Simulation summary

* Si, germanium-vacancy complex (Ge_Si–V_Si), in the lowest-energy configuration along its migration path: GGA-PBEsol (remark: a rival form or path lies close; the same calculation in r2SCAN missed its lab check) defect relaxation volume for q = 0 -23.2 Å³
* AlMo₃ (Pm-3n, No. 223), titanium at the aluminum position (Ti_Al): r²SCAN point-defect relaxation volume from a 216-site supercell calculation 3.0 Å³, shortest defect–Mo distance 2.78 Å, Bader charge on the Ti point-defect atom 1.21 e
* monoclinic HfO₂ (P2₁/c, No. 14), aluminum–vacancy complex (Al_Hf–V_O), lowest-energy structure taken separately for each charge: r²SCAN (remark: not checked against measurements) defect relaxation volume in charge state +1 at EF = E_VBM -4.1 Å³, relaxation volume in charge state +1 with the Fermi level at the conduction band minimum -3.2 Å³, slope of defect formation energy vs. (001) biaxial tensile strain, charge state +1, Fermi level at VBM 147 meV/%, ∂E_form/∂ε for [100] uniaxial loading with free lateral relaxation, tensile strain positive, charge +1, Fermi energy at the VBM 40 meV/%
* BN (F-43m, No. 216), carbon–hydrogen complex (C_B–Hᵢ), lowest-energy structure taken separately for each charge: HSE (remark: not checked against measurements) defect relaxation volume in charge state +1 at EF = E_VBM 4.2 Å³, relaxation volume in charge state +1 with the Fermi level at the conduction band minimum 4.7 Å³, slope of defect formation energy vs. (001) biaxial tensile strain, charge state +1, Fermi level at VBM -164 meV/%, strain derivative of the defect formation energy for uniaxial stress along [110] (tensile strain positive), charge state +1, EF at the VBM, minimum over defect orientations -183 meV/%, formation energy change per unit tensile strain under [110] uniaxial stress, highest value over orientations, q = +1, EF at the valence band maximum 18 meV/%